- InGaZnO4 [P2/m], Mg on Zn's site next to interstitial F, Ga and Zn ordered in rows, charge -1, atom: O with 2 Ga at 1.81 to 2.02 Å, 1 Mg at 2.06 Å, 1 Zn at 2.09 Å and 1 F at 2.37 Å, 2.1 Å from the defect: HSE06 ΔSCF on r²SCAN geometries (remark: such values missed their lab check) O 1s core-level shift relative to the same site in the perfect crystal -0.81 eV, O 1s core-level binding energy shift relative to the average over O sites in the perfect crystal -0.75 eV